Simulation summary

- carbon-doped polar orthorhombic Hf0.5Zr0.5O2 (space group Pca2_1), C on 1.56% of anion sites, compensating V_O on 1.56% of O sites, stress-free, Hf16Zr16CO62 SQS supercell, one configuration: r²SCAN+rVV10 effective number of nearest neighbors of C 3.9, average bond length of C 2.192 Å